Computed values

Magnéli phase V4O7 was studied in r2SCAN+U, where its density equals 4.69 g/cm³ and its energy above competing phases equals -1 meV/atom.
Within r2SCAN+U, ScV3O6 in P1 is found to have a density of 4.64 g/cm³.
Within r2SCAN meta-GGA, NiGa2ZrN4 in R-3m is found to have a density of 6.27 g/cm³, an energy above competing phases of 280 meV/atom and a cohesive energy of 4.97 eV/atom.
Sr2MnOS3 in P1 was studied in r2SCAN meta-GGA, where its density equals 3.55 g/cm³, its energy above competing phases equals 59 meV/atom and its cohesive energy equals 4.66 eV/atom.
AuIrO4 in C2/m was studied in r2SCAN meta-GGA, where its density equals 9.61 g/cm³, its energy above competing phases equals 54 meV/atom, its cohesive energy equals 4.13 eV/atom and its states at Fermi level equals 0.26 per eV per atom.
Within r2SCAN+U, FeSc3O6 in C2/c is found to have a density of 4.13 g/cm³ and an energy above competing phases of 24 meV/atom.
Within r2SCAN+rVV10, MgScSbO5 in P21/c is found to have a density of 4.87 g/cm³, an energy above competing phases of 32 meV/atom and a cohesive energy of 5.60 eV/atom.
Within r2SCAN+rVV10, Rh2OS2 in P2/c is found to have a density of 6.96 g/cm³, an energy above competing phases of 118 meV/atom and a cohesive energy of 4.77 eV/atom.
Within r2SCAN meta-GGA, Mo2CrNi3Si3 in Pnma is found to have a density of 7.45 g/cm³, an energy above competing phases of 6 meV/atom, a cohesive energy of 5.22 eV/atom and a states at Fermi level of 0.53 per eV per atom.
Within r2SCAN+U, BaNi2HfO6 in P1 is found to have a density of 7.28 g/cm³.
ZrSe2 in Fd-3m (no spin) was studied in r2SCAN+rVV10, where its density equals 5.30 g/cm³ and its cohesive energy equals 5.35 eV/atom. Experimentally, ZrSe2 (P-3m1) has a density of 5.47 g/cm³ and a cohesive energy of 5.09 eV per atom (heats of formation).
Within r2SCAN meta-GGA, YAu3O6 in P21/c is found to have a density of 9.83 g/cm³, an energy above competing phases of -71 meV/atom and a cohesive energy of 4.33 eV/atom.
Gd2IrO5 in P-1 was studied in r2SCAN meta-GGA, where its density equals 8.79 g/cm³, its energy above competing phases equals 184 meV/atom and its cohesive energy equals 6.19 eV/atom.
Within r2SCAN+rVV10, BiSc2AlTe5 in Pm is found to have a density of 5.44 g/cm³, an energy above competing phases of 55 meV/atom and a cohesive energy of 3.95 eV/atom.
Within r2SCAN meta-GGA, BaCu3NbO5 in I4mm is found to have a density of 5.09 g/cm³, an energy above competing phases of 292 meV/atom, a cohesive energy of 5.13 eV/atom and a states at Fermi level of 0.15 per eV per atom.
ZrAsSe in Immm was studied in r2SCAN+D4, where its density equals 6.63 g/cm³, its energy above competing phases equals -19 meV/atom and its states at Fermi level equals 0.13 per eV per atom.
Within r2SCAN meta-GGA, Zr2CrMn2Pd13 in P-62m is found to have a density of 10.33 g/cm³, an energy above competing phases of 100 meV/atom, a cohesive energy of 4.62 eV/atom and a states at Fermi level of 0.41 per eV per atom.
Ca3Nb4O12F2 in R-3m was studied in r2SCAN meta-GGA, where its density equals 4.23 g/cm³, its energy above competing phases equals 39 meV/atom and its cohesive energy equals 6.48 eV/atom.
Ho2ScGe2 in P4/mbm was studied in r2SCAN meta-GGA, where its density equals 7.71 g/cm³, its energy above competing phases equals 32 meV/atom and its states at Fermi level equals 0.62 per eV per atom.
Within r2SCAN meta-GGA, Zn3MnVN4 in P31m is found to have a density of 5.52 g/cm³, an energy above competing phases of 151 meV/atom, a cohesive energy of 3.87 eV/atom and a states at Fermi level of 0.26 per eV per atom.
In5Mo6O19 in P321 was studied in r2SCAN meta-GGA, where its density equals 6.67 g/cm³, its cohesive energy equals 5.28 eV/atom and its states at Fermi level equals 0.169 per eV per atom.
PrCu3ScTc3O12 in R-3 was studied in r2SCAN+U+rVV10, where its density equals 6.62 g/cm³ and its energy above competing phases equals -18 meV/atom.
Within r2SCAN meta-GGA, MoCoPt2 in P-1 is found to have a density of 16.07 g/cm³, an energy above competing phases of 30 meV/atom, a cohesive energy of 5.69 eV/atom and a states at Fermi level of 0.60 per eV per atom.
Within r2SCAN+rVV10, Cu3Nb2N3S in P3m1 is found to have a density of 6.30 g/cm³, an energy above competing phases of 276 meV/atom, a cohesive energy of 5.30 eV/atom and a states at Fermi level of 0.29 per eV per atom.